Simulation summary

r2SCAN meta-GGA run on Zr₂PdAu₃ (P4mm), Ni substitutional on Pd (Ni_Pd), site fraction 1/4 finished: cell parameter a = 3.541 Å, unit-cell parameter c = 8.692 Å, ⟨dNN⟩ (dopant site, 10-fold coordination) = 2.835 Å, relative variation of the volume per atom = -0.846 %
r²SCAN+SOC run on GaAl₃N₃As (P3m1) finished: N(E) within ~0.4 eV of EF = 0.087 states/eV per atom